{"compound": "beta-Si3N4", "space_group": "P63/m", "method": "r2SCAN", "average QTAIM charge of Si [e]": 3.21, "average QTAIM charge of N [e]": -2.41}
{"compound": "Hf2V3Al", "space_group": "R-3m", "method": "r2SCAN", "magnitude of e²qQ/h at the V site [MHz]": 1.10, "maximum vanadium nuclear quadrupole resonance (NQR) frequency [MHz]": 0.235, "main component V_zz of the EFG tensor at Al [×10²¹ V/m²]": -1.97, "η_Q(Al)": 0.21, "magnitude of e²qQ/h at the Al site [MHz]": 6.99, "maximum aluminum nuclear quadrupole resonance (NQR) frequency [MHz]": 2.08}
{"compound": "Mn2HfTaO8", "space_group": "Cmmm", "method": "r²SCAN+U", "calculated band gap in the presence of spin-orbit coupling [eV]": 0.00}
{"compound": "Ti5TaSn2", "space_group": "I4/mmm", "method": "r2SCAN", "remark": "metallic, and in good metals electrons carry most of the heat", "Pugh's ratio B/G": 3.34, "compressional wave velocity [km s⁻¹]": 4.87, "transverse sound velocity [km s⁻¹]": 2.25, "average elastic wave velocity v_m [km s⁻¹]": 2.54, "Debye temperature θ_D [K]": 288, "minimum lattice contribution to the thermal conductivity [W/mK]": 0.76}
{"compound": "C6H10N4O8S2Zn", "space_group": "P-1", "method": "r²SCAN+rVV10", "average electron effective mass [mₑ]": 7.40}
{"compound": "ZrTiRh2", "space_group": "P4/mmm", "method": "r2SCAN", "imaginary part of the interband dielectric function at 3 eV": 17, "imaginary part of the interband dielectric function at 5 eV": 12}
{"compound": "CsCdNpTe3", "space_group": "Cmcm", "system": "237Np Mössbauer effect", "method": "r²SCAN+rVV10", "isomer shift (IS) at the Np site relative to NpAl2 [mm/s]": 25}
{"compound": "Y4C2TeSe", "space_group": "P-6m2", "method": "r2SCAN", "average QTAIM charge of Y [e]": 1.83, "average QTAIM charge of C [e]": -2.31, "average QTAIM charge of Te [e]": -1.30, "average QTAIM charge of Se [e]": -1.42}
{"compound": "Li6Tl3In", "space_group": "P21/m", "method": "r2SCAN", "plasma frequency [eV]": 4.85, "Fermi velocity v_F (rms) [×10⁵ m/s]": 7.57, "electrical resistivity times electron MFP [×10⁻¹⁶ Ω m²]": 16.8, "smallest principal plasma frequency [eV]": 4.45, "ħω_p (max) [eV]": 5.27, "ρλ product along the best axis [×10⁻¹⁶ Ω m²]": 14.7}
{"compound": "LaYbSn", "space_group": "I4/mmm", "method": "r2SCAN", "DOS at E_F [per eV per atom]": 0.38}
{"compound": "Ba2Ir2In", "space_group": "Immm", "method": "r2SCAN", "N_5d(E_F) of Ba in states/(eV·Ba atom)": 0.30, "N_5d(E_F) of Ir in states/(eV·Ir atom)": 0.45, "N_5s(E_F) of In in states/(eV·In atom)": 0.019, "N_5p(E_F) of In in states/(eV·In atom)": 0.43}
{"compound": "Sc3MgZn4", "space_group": "I4/mmm", "method": "r2SCAN", "CIE L*": 74, "colour parameter a*": 0.00, "CIELAB yellow-blue coordinate b*": -3, "C*_ab": 3}
{"compound": "CaCu5Al2", "space_group": "Immm", "method": "r2SCAN", "N_3d(E_F) of Ca in states/(eV·Ca atom)": 0.48, "N_3d(E_F) of Cu in states/(eV·Cu atom)": 0.097, "N_3p(E_F) of Al in states/(eV·Al atom)": 0.56}
{"compound": "Cs2RbCeCl6", "space_group": "Fm-3m", "method": "r²SCAN+U", "magnetisation μ_0M [T]": 0.029}
{"compound": "YSbS", "space_group": "P4/nmm", "method": "r2SCAN", "imaginary part of the interband dielectric function at 3 eV": 6.3, "imaginary part of the interband dielectric function at 5 eV": 8.8}
{"compound": "MnPt4Zn5", "space_group": "Pmma", "method": "r2SCAN", "number of electrons in occupied 3d states per Mn atom": 5.7, "occupied Mn 3d band centre relative to E_F [eV]": -3.34, "number of electrons in occupied 5d states per Pt atom": 9.3, "occupied Pt 5d band centre relative to E_F [eV]": -3.40, "number of electrons in occupied 3d states per Zn atom": 10, "occupied Zn 3d band centre relative to E_F [eV]": -7.51}
{"compound": "W2Ru5Ir", "space_group": "I4/mmm", "method": "r2SCAN", "plasma frequency [eV]": 6.67, "Fermi velocity v_F (rms) [×10⁵ m/s]": 6.02, "electrical resistivity times electron MFP [×10⁻¹⁶ Ω m²]": 7.07, "smallest principal plasma frequency [eV]": 6.66, "ħω_p (max) [eV]": 6.68, "ρλ product along the best axis [×10⁻¹⁶ Ω m²]": 7.07}
{"compound": "Sc2Rh5InB2", "space_group": "P4/mbm", "method": "r2SCAN", "number of electrons in occupied 5p states per In atom": 2.3, "occupied In 5p band centre relative to E_F [eV]": -3.39, "number of electrons in occupied 2p states per B atom": 2.4, "occupied B 2p band centre relative to E_F [eV]": -4.35}
{"compound": "LaSc2Ag2", "space_group": "P4/mbm", "method": "r2SCAN", "closest Sc–Ag contact distance [angstrom]": 2.94, "nearest-neighbour spacing d(La–La) [angstrom]": 3.22}
{"compound": "KMg2Cd2As3", "space_group": "R-3m", "method": "r²SCAN+rVV10", "band gap pressure coefficient [meV/GPa]": 59.3, "calculated band-gap deformation potential dE_g/d ln V [eV]": -2.32, "calculated slope of the minimum direct gap vs. ln(V/V_0) [eV]": -2.32, "hydrostatic bulk modulus [GPa]": 39.1}
{"compound": "MgZr", "space_group": "P4/nmm", "method": "r2SCAN", "plasma frequency [eV]": 4.24, "Fermi velocity v_F (rms) [×10⁵ m/s]": 5.22, "electrical resistivity times electron MFP [×10⁻¹⁶ Ω m²]": 15.8, "smallest principal plasma frequency [eV]": 3.41, "ħω_p (max) [eV]": 4.60, "ρλ product along the best axis [×10⁻¹⁶ Ω m²]": 13.3}
{"compound": "Ag5BrCl5", "space_group": "C2/m", "method": "r2SCAN", "imaginary part of the interband dielectric function at 3 eV": 0.03, "imaginary part of the interband dielectric function at 5 eV": 3.0}
{"compound": "Ca4CuIn3", "space_group": "P4/mmm", "method": "r2SCAN", "imaginary part of the interband dielectric function at 0.5 eV": 53, "imaginary part of the interband dielectric function at 0.75 eV": 21, "imaginary part of the interband dielectric function at 1 eV": 11, "imaginary part of the interband dielectric function at 1.25 eV": 13, "imaginary part of the interband dielectric function at 1.5 eV": 13, "imaginary part of the interband dielectric function at 2 eV": 8.4}
{"compound": "ScZr5In3", "space_group": "P63/mcm", "method": "r2SCAN", "magnitude of e²qQ/h at the In site [MHz]": 38.2, "maximum indium nuclear quadrupole resonance (NQR) frequency [MHz]": 6.32}